Calculated properties

compound	case	functional	remark	V_Cu migration barrier along [-101] [eV]	V_Cu migration barrier along [1-21] [eV]	Em of the Cu self-interstitial along [-101] [eV]	Em of the Cu self-interstitial along [1-21] [eV]
Cu self-diffusion along the coincidence interface of Cu(111) with Ta-terminated trigonal Ta2N(0001)	13:9 heterointerface supercell, azimuthal angle 13.9°, misfit strain of -1.2% and -1.2% accommodated in Ta2N	DFT-PBEsol	the same calculation in r2SCAN missed its lab check; an idealized interface	1.18	1.18	0.20	0.20